{"formula": "211 MAX phase AlCNb2", "case": "point defect V_Nb^{0}, 32-atom cell, from the pure elements", "xc": "GGA-PBEsol", "remark": "doubtful: it includes the strain energy of another functional's geometry", "formation energy E_f [eV]": 4.3}
{"formula": "BiSb3Te6", "case": "point defect V_Te^{0} (site 6 of 6) in a sheet, 20-atom cell, from the pure elements", "xc": "LDA", "formation energy E_f [eV]": 1.3}
{"formula": "Zr2Ta5C7", "sg": "C2/m", "case": "neutral C vacancy (site 2 of 4), 28-atom cell, from the pure elements", "xc": "GGA-PBEsol", "formation energy E_f [eV]": 0.6}
{"formula": "C2NbV", "sg": "R-3m", "case": "point defect v_Nb^{0}, 28-atom cell, from the pure elements", "xc": "r²SCAN", "formation energy E_f [eV]": 4.3}
{"formula": "RuB2-type B2Os", "case": "point defect V_Os^{0}, 24-atom cell, B-rich", "xc": "PET-OMAD-S (machine-learned potential)", "formation energy E_f [eV]": 2.4}
{"formula": "HfO4Zr", "sg": "I4_1/a", "case": "point defect V_O^{0}, 24-atom cell, from the pure elements", "xc": "GGA-PBEsol", "formation energy E_f [eV]": 6.1}
{"formula": "AlB2-type B2Mn", "case": "point defect H_i^{0}, 24-atom cell, Mn-rich", "xc": "LAK", "remark": "doubtful: it includes the strain energy of another functional's geometry", "formation energy E_f [eV]": 2.5}
{"formula": "LaPb3", "sg": "P4/mmm", "case": "point defect La_i^{0}, under +1% of biaxial strain in the (001) plane, 32-atom cell, La-rich", "xc": "GGA-PBEsol", "formation energy E_f [eV]": 1.2}
{"formula": "CaGe2MgSi2", "sg": "R3m", "case": "point defect Ge_Si^{0} (site 1 of 2), 24-atom cell, from the pure elements", "xc": "r²SCAN", "formation energy E_f [eV]": -0.2}
{"formula": "NbP", "sg": "I4_1md", "case": "point defect V_P^{0}, 36-atom cell, Nb-rich", "xc": "GGA-PBE", "remark": "doubtful", "formation energy E_f [eV]": 1.9}
{"formula": "LaO9P3", "sg": "C222_1", "case": "point defect V_O^{0} (site 1 of 5), 26-atom cell, from the pure elements", "xc": "LDA", "remark": "doubtful: it includes the strain energy of another functional's geometry", "formation energy E_f [eV]": 4.6}
{"formula": "AuIn2", "sg": "Fm-3m", "case": "neutral Au vacancy, 24-atom cell, In-rich", "xc": "GGA-PBEsol", "formation energy E_f [eV]": 0.5}
{"formula": "AsGa3N2", "sg": "Cmc2_1", "case": "point defect Ga_i^{0}, 36-atom cell, from the pure elements", "xc": "r2SCAN+D3(BJ)", "formation energy E_f [eV]": 5.8}
{"formula": "Cd5S4Se", "sg": "R3m", "case": "neutral S interstitial, 30-atom cell, from the pure elements", "xc": "PET-OMat-S (machine-learned potential)", "formation energy E_f [eV]": 1.5}
{"formula": "wurtzite BN", "case": "point defect Li_i^{0}, under +1.5% of biaxial strain in the (0001) plane, 48-atom cell, B-rich", "xc": "WC", "remark": "doubtful: it includes the strain energy of another functional's geometry", "formation energy E_f [eV]": 6.9}
{"formula": "FePdSi4", "sg": "R-3m", "case": "point defect V_Fe^{0}, 24-atom cell, from the pure elements", "xc": "WC", "remark": "doubtful: it includes the strain energy of another functional's geometry", "formation energy E_f [eV]": 1.7}
{"formula": "MoSe4Ta", "sg": "P-6m2", "case": "point defect V_Mo^{0}, 24-atom cell, from the pure elements", "xc": "optB88-vdW", "remark": "doubtful: it includes the strain energy of another functional's geometry", "formation energy E_f [eV]": 4.7}
{"formula": "HfO4Ti", "sg": "P2_1", "case": "point defect V_O^{0} (site 4 of 4), 24-atom cell, from the pure elements", "xc": "GGA-PBE", "remark": "doubtful: it includes the strain energy of another functional's geometry", "formation energy E_f [eV]": 5.4}
{"formula": "PtTe", "sg": "R-3m", "case": "point defect Te_Pt^{0}, 28-atom cell, Te-rich", "xc": "GGA-PBE", "formation energy E_f [eV]": 0.5}
{"formula": "Cs2IBr", "sg": "I4/mmm", "case": "neutral I-on-Br antisite, under -0.8% of biaxial strain in the (001) plane, 32-atom cell, from the pure elements", "xc": "GGA-PBE", "remark": "doubtful: it includes the strain energy of another functional's geometry", "formation energy E_f [eV]": 0.4}
{"formula": "GaSe", "case": "neutral Se-on-Ga antisite in a sheet, 36-atom cell, Se-rich", "xc": "WC", "remark": "doubtful: it includes the strain energy of another functional's geometry", "formation energy E_f [eV]": 1.9}
{"formula": "Mo3Ag", "sg": "P2/m", "case": "neutral Ag-on-Mo antisite (14-fold site), 24-atom cell, Mo-rich", "xc": "PET-MAD-S 1.6 (machine-learned potential)", "formation energy E_f [eV]": -0.1}
{"formula": "Ge7Si", "sg": "R3m", "case": "neutral Ge vacancy (site 4 of 7), 32-atom cell, Ge-rich", "xc": "r²SCAN", "remark": "doubtful", "formation energy E_f [eV]": 2.5}
{"formula": "AgCuIn2Se4", "sg": "I-4", "case": "point defect Cu_Ag^{0}, 32-atom cell, from the pure elements", "xc": "GGA-PBE", "formation energy E_f [eV]": 0.0}
{"formula": "Ge3Sn", "sg": "P6_3mc", "case": "point defect Ge_Sn^{0}, 32-atom cell, Sn-rich", "xc": "GGA-PBE", "remark": "doubtful: it includes the strain energy of another functional's geometry", "formation energy E_f [eV]": -0.4}
{"formula": "rock-salt AgCl", "sg": "Fm-3m", "case": "neutral Ag vacancy, 32-atom cell, Ag-rich", "xc": "r²SCAN", "formation energy E_f [eV]": 0.7}
{"formula": "CdMgO6Zn4", "sg": "P3m1", "case": "point defect V_Zn^{0} (site 2 of 4), 36-atom cell, from the pure elements", "xc": "GGA-PBE", "formation energy E_f [eV]": 5.2}
{"formula": "Ga3N2P", "sg": "P3m1", "case": "point defect Ga_N^{0} (site 3 of 4), 36-atom cell, from the pure elements", "xc": "PET-MAD-S 1.6 (machine-learned potential)", "formation energy E_f [eV]": 4.4}
{"formula": "γ-In2Se3", "case": "point defect V_Se^{0} (site 1 of 3), 30-atom cell, Se-rich", "xc": "LDA", "remark": "doubtful: it includes the strain energy of another functional's geometry", "formation energy E_f [eV]": 1.6}
{"formula": "IrO8Ru3", "sg": "C2/m", "case": "point defect V_Ru^{0} (site 2 of 2), 24-atom cell, from the pure elements", "xc": "r²SCAN", "remark": "doubtful: it includes the strain energy of another functional's geometry", "formation energy E_f [eV]": 4.9}
{"formula": "vacancy-ordered double perovskite Br6K2Os", "case": "point defect V_Os^{0}, 36-atom cell, from the pure elements", "xc": "GGA-PBEsol", "formation energy E_f [eV]": 3.1}
{"formula": "GeBiSbTe4", "case": "neutral Te vacancy (next to 3 Bi and 3 Ge) in a sheet, 28-atom cell, from the pure elements", "xc": "LDA", "formation energy E_f [eV]": 1.6}